First-principles data

an O vacancy near the interface of amorphous La2O3 on amorphous SiO2, 1.2 Å into the amorphous SiO2 from interface 1, total charge 0, reaction: Si-Si + HF → Si-F + H-Si | r²SCAN (remark: one path at one site in one model; may include a change elsewhere in the stack; not checked against measurements) | forward reaction barrier: 1.52 eV
regular Zn–O bond near the interface between amorphous In3GaZn2O8 and amorphous Al2O3 on top of it, 0.6 Å into the amorphous In3GaZn2O8 from interface 2, total charge 0, reaction: Zn-O + H2 → Zn-H + H-O | HISS (remark: one path at one site in one model; may include a change elsewhere in the stack; the top is that of the reactants' approach, before the bond breaks; the reactants have a lower arrangement; not checked against measurements) | forward reaction barrier: 0.17 eV
regular Zn–O bond near the interface between amorphous InGaZn4O7 and amorphous HfO2 on top of it, 1.9 Å into the amorphous InGaZn4O7 from interface 2, total charge 0, reaction: Zn-O + H2O → Zn-OH + H-O | r2SCAN+rVV10 (remark: one path at one site in one model; the top is that of the reactants' approach, before the bond breaks; not checked against measurements) | forward reaction barrier: 0.85 eV | backward barrier: 0.37 eV
O dangling bond with a single Hf back neighbor near the interface of an amorphous HfO2 film on monolayer WSe2, 1.2 Å into the amorphous HfO2 from interface 1, total charge 0, reaction: O-H → bare O + H on a nearby anion | r2SCAN+rVV10 (remark: one path at one site in one model; not checked against measurements) | forward reaction barrier: 1.73 eV | backward barrier: 0.52 eV | reaction energy: 1.21 eV
•Si≡Si3 defect near the Al2O3/Si(001) interface, 0.5 Å into the Si from interface 2, the lower (001) face of Si against Al2O3, total charge 0, reaction: among the atoms of Si• + HCl, a step that breaks O-H | r2SCAN+rVV10 (remark: one path at one site in one model; a more direct path may be much lower; the start was held apart, and is no minimum; more than one step, with one saddle converged; the start differs between HSE06 and r2SCAN; not checked against measurements) | forward reaction barrier: 0.55 eV
C_2O≡Si• near the interface of SiO2 on 3C-SiC(001), 0.8 Å into the 3C-SiC from interface 2, total charge 0, reaction: Si• + H2 → Si-H + H | LC-ωPBE (remark: one path at one site in one model; the same calculation in HSE06 missed its lab check) | forward reaction barrier: 1.26 eV | backward barrier: 0.21 eV | reaction energy: 1.04 eV
an O vacancy near the interface of Al2O3 on As-terminated In0.5Ga0.5As(001), 5.2 Å into the amorphous Al2O3 from interface 1, the upper As-terminated (001) face of In0.5Ga0.5As against Al2O3, total charge 0, reaction: the O vacancy + H2 → 2 H on its cations | r²SCAN (remark: one path at one site in one model; not checked against measurements) | forward reaction barrier: 0.41 eV | backward barrier: 1.86 eV | reaction energy: -1.45 eV
an O vacancy near the interface of amorphous Al2O3 on amorphous SiO2, 2.6 Å into the amorphous Al2O3 from interface 1, total charge 0, reaction: the O vacancy + H2 → 2 H on its cations | RPBE (remark: one path at one site in one model; not checked against measurements) | forward reaction barrier: 0.27 eV | backward barrier: 2.03 eV | reaction energy: -1.76 eV
near-interfacial oxygen vacancy in the Al2SiO5/GaN(0001) system, 5.0 Å into the amorphous Al2SiO5 from interface 1, the Ga face, (0001), of GaN against Al2SiO5, total charge 0, reaction: the O vacancy + H2 → 2 H on its cations | r²SCAN (remark: one path at one site in one model; may include a change elsewhere in the stack; not checked against measurements) | forward reaction barrier: 1.72 eV | backward barrier: 2.37 eV | reaction energy: -0.65 eV
arsenic dangling bond backed by two Ga atoms and one As atom, near an Al2O3/GaAs(001) (As-terminated) interface, 1.2 Å into the GaAs from interface 1, the upper As-terminated (001) face of GaAs against Al2O3, total charge 0, reaction: among the atoms of As• + HCl, a step that breaks Cl-H and forms As-H | r2SCAN+rVV10 (remark: one path at one site in one model; a more direct path may be much lower; not checked against measurements) | forward reaction barrier: 0.05 eV | backward barrier: 1.78 eV
a regular N atom near the interface of Si3N4 on Si(001), 2.3 Å into the amorphous Si3N4 from interface 2, total charge +1, reaction: H in a bond of the channel → H on the interface's N | HISS (remark: one path at one site in one model; not checked against measurements) | forward reaction barrier: 2.54 eV | backward barrier: 2.24 eV | reaction energy: 0.30 eV
dangling bond on a germanium atom with two Ge and one O nearest neighbors, in the vicinity of the Al2O3/Ge(001) interface, 0.9 Å into the Ge from interface 1, the upper (001) face of Ge against Al2O3, total charge 0, reaction: Ge• + HF → Ge-F + H | RPBE (remark: one path at one site in one model; the released atom ends up bonded, not free; a carrier stays in the bands, so the reacting atoms have another charge; not checked against measurements) | forward reaction barrier: 0.97 eV
near-interfacial nitrogen vacancy in the SiO2/GaN(1-100) system, 1.7 Å into the GaN from interface 1, total charge +1, reaction: the N vacancy + H2 → 2 H on its cations | HISS (remark: one path at one site in one model; may include a change elsewhere in the stack; not checked against measurements) | forward reaction barrier: 0.15 eV | backward barrier: 1.82 eV | reaction energy: -1.67 eV
an O dangling bond (backed by one Hf) near the interface of amorphous HfO2 on monolayer WS2, 1.4 Å into the amorphous HfO2 from interface 1, total charge 0, reaction: O-H → bare O + H on a nearby anion | HISS (remark: one path at one site in one model; not checked against measurements) | forward reaction barrier: 0.84 eV
a Ge dangling bond (backed by two Ge and one O) near the interface of GeO2 on Ge(001), 0.9 Å into the Ge from interface 1, total charge 0, reaction: Ge• + HF → Ge-F + H | HISS (remark: one path at one site in one model; a route with other bond changes is lower; the path isn't fully converged; more than one step, with one saddle converged; not checked against measurements) | forward reaction barrier: 1.79 eV
a Si dangling bond (backed by three O) near the interface of SiO2 on Si0.75Ge0.25(110) strained to Si, 4.3 Å into the amorphous SiO2 from interface 2, total charge 0, reaction: Si-H + HCl → Si-Cl + H2 | RPBE (remark: one path at one site in one model; the reactants have a lower arrangement; not checked against measurements) | forward reaction barrier: 0.88 eV | reaction energy: -1.61 eV
Ge dangling bond bonded to two Si atoms and one Ge atom near the interface between SiO2 and fully relaxed Si0.5Ge0.5(001), 0.5 Å into the Si0.5Ge0.5 from interface 2, total charge 0, reaction: Ge-H + HCl → Ge-Cl + H2 | HISS (remark: one path at one site in one model; the start differs between HSE06 and r2SCAN; not checked against measurements) | forward reaction barrier: 1.54 eV | reaction energy: 0.32 eV
an O vacancy near the interface of amorphous Hf0.5Zr0.5O2 on amorphous SiO2, 1.2 Å into the amorphous Hf0.5Zr0.5O2 from interface 1, total charge +2, reaction: H in the O vacancy + H on a nearby anion → the vacancy + H2 | HISS (remark: one path at one site in one model; may include a change elsewhere in the stack; not checked against measurements) | forward reaction barrier: 1.44 eV | backward barrier: 1.21 eV | reaction energy: 0.23 eV
an Al dangling bond (backed by three N) near the interface of Si3N4 on the polar faces of Al0.25Ga0.75N, 0.7 Å into the Al0.25Ga0.75N from interface 1, the metal face, (0001), of Al0.25Ga0.75N against Si3N4, total charge 0, reaction: Al-H → bare Al + H on a nearby anion | HSE (remark: one path at one site in one model; not checked against measurements) | forward reaction barrier: 2.26 eV | backward barrier: 0.10 eV | reaction energy: 2.16 eV
oxygen vacancy (V_O) close to the interface of ZnO(11-20) with amorphous Al2O3, 2.3 Å into the ZnO from interface 1, total charge +2, reaction: H in the O vacancy + H on a nearby anion → the vacancy + H2 | r²SCAN (remark: one path at one site in one model; the H2 is bound to the site; not checked against measurements) | forward reaction barrier: 1.09 eV
near-interface O vacancy in HfO2/Si(001), 1.0 Å into the amorphous HfO2 from interface 2, the lower (001) face of Si against HfO2, total charge 0, reaction: the O vacancy + H2 → 2 H on its cations | RPBE (remark: one path at one site in one model; the H2 is bound to the site; may include a change elsewhere in the stack; not checked against measurements) | forward reaction barrier: 0.08 eV | backward barrier: 1.07 eV | reaction energy: -0.99 eV
near-interface oxygen vacancy in a-HfO2/a-SiO2, 2.0 Å into the amorphous HfO2 from interface 2, total charge +1, reaction: H in the O vacancy → the vacancy + H on a nearby anion | HISS (remark: one path at one site in one model; not checked against measurements) | forward reaction barrier: 3.49 eV | backward barrier: 0.90 eV | reaction energy: 2.60 eV
missing O atom near the interface of Al-doped HfO2/SiO2 on an Si(001) substrate, 0.8 Å into the amorphous SiO2 from interface 2, the first interface of SiO2 with HfO2, total charge +1, reaction: among the atoms of Si-H-Si, a step that breaks Si-H, O-Si and Hf-O and forms Si-Si, O-Hf, O-Hf, O-H, O-Hf and O-Al | r²SCAN (remark: one path at one site in one model; a more direct path may be much lower; the start differs between HSE06 and r2SCAN; not checked against measurements) | forward reaction barrier: 1.89 eV
an O dangling bond (backed by two Al) near the interface of amorphous Al2O3 on monolayer MoS2, 1.7 Å into the amorphous Al2O3 from interface 1, total charge 0, reaction: O-H + H′2 → O-H′ + HH′ | RPBE (remark: one path at one site in one model; an end point may not be fully relaxed; more than one step, with one saddle converged; the path dips below its start; not checked against measurements) | forward reaction barrier: 0.98 eV